Calculated properties

compound	space group	method	result
C8H7NO3S	P21/m	r2SCAN+rVV10	hole effective mass along b 3.5 m0; hole effective mass perpendicular to the ab plane 6.2 m0; m*$_{h}$,a 18 m0
C$_{16}$H$_{14}$F$_{2}$N$_{2}$O$_{2}$	P-1	r2SCAN+rVV10	hole mass 3° off the bc-plane normal 4.8 m0; hole effective mass at 4° from the b axis 10 m0; hole effective mass at 3° from the c* axis 42 m0
IrSF	R3m	r2SCAN+rVV10	effective mass of holes in the a–b plane 3.2 m0; m*$_{h}$,∥c 0.44 m0
Ba$_{2}$GaAsTe$_{5}$	Cmc2$_{1}$	r2SCAN+rVV10	m*$_{h}$,a 0.35 m0; m*$_{h}$,∥c 0.38 m0; hole effective mass along b 48 m0
V(BF4)F	C2/c	r2SCAN+U	m*$_{h}$,∥c 27 m0
perovskite SmRhO$_{3}$	-	r2SCAN	hole effective mass along b 1.4 m0; m*$_{h}$,a 2.9 m0; m*$_{h}$,∥c 3.7 m0
Na$_{2}$Sb$_{5}$O$_{3}$(SCN)$_{2}$F$_{9}$	P-1	r2SCAN+rVV10	hole band mass in a direction inclined at 23° to [100] 2.0 m0; effective mass of holes in a direction inclined at 8° to [1−10] 2.8 m0
Rb2TeCl2F4	I4/mmm	r2SCAN+rVV10	effective mass of holes in the a–b plane 2.9 m0; m*$_{h}$,∥c 1.1 m0
BaAl$_{4}$As$_{2}$O$_{12}$	I4/m	r2SCAN	effective mass of holes in the a–b plane 2.3 m0; m*$_{h}$,∥c 2.9 m0
CdReO$_{4}$F	C2/m	r2SCAN	m*$_{h}$,a 1.4 m0; hole effective mass along b 9.0 m0; hole effective mass perpendicular to the ab plane 25 m0
C$_{10}$H$_{8}$O$_{2}$	P2$_{1}$	r2SCAN+rVV10	hole effective mass along b 2.0 m0; m* of holes at 17° from the c-axis 4.5 m0; hole mass 17° off the bc-plane normal 12 m0
Mg$_{5}$FeO$_{6}$	C2/m	r2SCAN+U	m*$_{h}$,a 29 m0; hole effective mass along b 30 m0
CsRb$_{3}$Tl$_{2}$Br$_{6}$	C2/m	r2SCAN+rVV10	m* of holes at 27° from the c-axis 4.9 m0; hole effective mass along b 5.3 m0; effective mass of holes in a direction inclined at 14° to [101] 8.4 m0
LaInOSe2	P4/nmm	r2SCAN	effective mass of holes in the a–b plane 0.88 m0; m*$_{h}$,∥c 5.3 m0
Ca$_{2}$CdBiP	Cmc2$_{1}$	r2SCAN+rVV10	m*$_{h}$,a 0.15 m0; m*$_{h}$,∥c 1.6 m0
Ca2NiN2	I4/mmm	r2SCAN	effective mass of holes in the a–b plane 1.3 m0; m*$_{h}$,∥c 0.72 m0